Computed values

orthorhombic C$_{12}$H$_{23}$N$_{2}$P [#36]
functional: r2SCAN+rVV10 shifted to the HSE06 gap
n$_{∞}$: 1.68
optical permittivity ε$_{opt}$: 2.82
refractive index at 589 nm: 1.71
birefringence in the long-wavelength limit: 0.165
Δn(589 nm): 0.201
Abbe number V$_{d}$: 27

Gd5O4(SeO3)2Br3 [C2/m]
functional: r2SCAN shifted to the HSE06 gap
n$_{∞}$: 1.97
optical permittivity ε$_{opt}$: 3.90
refractive index at 589 nm: 2.01
birefringence in the long-wavelength limit: 0.091
Δn(589 nm): 0.097
Abbe number V$_{d}$: 36

AlPS4 [P-42c]
functional: r2SCAN+rVV10 shifted to the HSE06 gap
n$_{∞}$: 2.12
optical permittivity ε$_{opt}$: 4.48
refractive index at 589 nm: 2.18
birefringence in the long-wavelength limit: 0.056
Δn(589 nm): 0.056
Abbe number V$_{d}$: 24

orthorhombic BaCr$_{2}$Se$_{4}$ [#59]
functional: r2SCAN+rVV10 shifted to the HSE06 gap
n$_{∞}$: 2.81
optical permittivity ε$_{opt}$: 7.87
refractive index at 589 nm: 3.52
birefringence in the long-wavelength limit: 0.178
Δn(589 nm): 0.504
absorption threshold for vertical transitions at α = 1 μm⁻¹: 1.96 eV

Ca4PbPo5 [I4/mmm]
functional: r2SCAN+rVV10 shifted to the HSE06 gap
n$_{∞}$: 3.22
optical permittivity ε$_{opt}$: 10.3
refractive index at 589 nm: 2.70
birefringence in the long-wavelength limit: 0.455
Δn(589 nm): 0.513
absorption threshold for vertical transitions at α = 1 μm⁻¹: 1.31 eV

monoclinic C$_{13}$H$_{8}$Cu$_{2}$N$_{3}$O$_{4}$ [#9]
functional: r2SCAN+rVV10 shifted to the HSE06 gap
n$_{∞}$: 1.78
optical permittivity ε$_{opt}$: 3.17
refractive index at 589 nm: 1.82
birefringence in the long-wavelength limit: 0.091
Δn(589 nm): 0.095
Abbe number V$_{d}$: 24

tetragonal Cs$_{2}$MnCl$_{4}$F$_{2}$ [#139]
functional: r2SCAN+U+rVV10 shifted to the HSE06 gap
n$_{∞}$: 1.84
optical permittivity ε$_{opt}$: 3.37
refractive index at 589 nm: 1.98
birefringence in the long-wavelength limit: 0.231
Δn(589 nm): 0.401
absorption threshold for vertical transitions at α = 1 μm⁻¹: 2.32 eV

cubic Ba$_{2}$LuAuO$_{6}$ [#225]
functional: r2SCAN shifted to the HSE06 gap
n$_{∞}$: 2.33
optical permittivity ε$_{opt}$: 5.42
refractive index at 589 nm: 2.47
Abbe number V$_{d}$: 11
absorption threshold for vertical transitions at α = 1 μm⁻¹: 3.29 eV
theoretical offset of the absorption onset above the band gap: 0.16 eV